Compound	Space group	System	Functional	Remark	Result
Ti2RuRh	Fm-3m, #225	neutral vacancy on the titanium sublattice, supercell of 32 atoms	PBEsol+DMFT	-	maximum long-time d-shell magnetic moment in the paramagnetic phase 0.111 Bohr magnetons; highest instantaneous on-site magnetic moment of the d electrons 1.567 Bohr magnetons
Ba2Au6ZnGa(11-20) surface	R-3m, #166	10.3 Å thin film	DFT (PBEsol)	-	calculated Eg 0.0 eV
Sr4PbSe5(100) surface	I4/m, #87	14.7 Å thin film	HSE06 hybrid DFT	-	electron affinity (EA) 2.1 eV
YTlGeBr6(11-20) surface	P312, #149	14.4 Å thin film	DFT-LDA	doubtful: it includes the strain energy of another functional's geometry	specific surface energy 0.3 J/m^2